First-principles data

r2SCAN on r2SCAN+rVV10 geometries predicts that reacted BCl3 (split into CH3BCl2 (with CH3 from the slab, with no bond to the surface) and Cl (on Si)) on a-SiO₂ terminated by OSi(CH3)3 (2.1 nm⁻²) and OH (2.1 nm⁻²) (0.69 nm⁻² coverage) (remark: one small patch, and a learned potential made the glass; the surface is metastable, as it has a lower form; other products may be lower) has a shift of the vacuum level by the adsorbate (relative to the adsorbate-free surface) of 0.23 eV. r2SCAN on r2SCAN+rVV10 geometries gives reacted AlMe3 (split into C2H6Al (on O) and CH3 (on Zn)) on hydroxyl-terminated wurtzite ZnO(0001) with bridging OH at a surface density of 5.6 nm⁻² (0.92 nm⁻² coverage) (remark: the slab has an unscreened polarization field; other products may be lower) a shift of the vacuum level by the adsorbate (relative to the adsorbate-free surface) of 1.60 eV. r2SCAN on r2SCAN+rVV10 geometries predicts that intact adsorbed CO2 on amorphous HfO₂ with a surface fluorine density of 6.7 nm⁻² (0.84 nm⁻² coverage) (remark: one small patch, and a learned potential made the glass; the surface is metastable, as it has a lower form; a bond of the surface opens) has a shift of the vacuum level by the adsorbate (relative to the adsorbate-free surface) of -0.23 eV. r2SCAN on r2SCAN+rVV10 geometries gives the adsorbed product of the step MoO2Cl* → MoO2* + Cl* (earlier: MoO2Cl2 dissociates at its bond to Cl) on bare Ge(100), with buckled dimers (p(2×2)) (coverage 0.78 per nm²) (remark: the product may have lower forms) a shift of the vacuum level by the adsorbate (relative to the adsorbate-free surface) of 0.61 eV. r2SCAN on r2SCAN+rVV10 geometries gives reacted AlCl3 (split into AlCl (on N) and 2 × Cl (on Si)) on bare (10-10) face of beta-Si₃N₄ (0.76 nm⁻² coverage) (remark: other products may be lower) a shift of the vacuum level by the adsorbate (relative to the adsorbate-free surface) of 0.21 eV.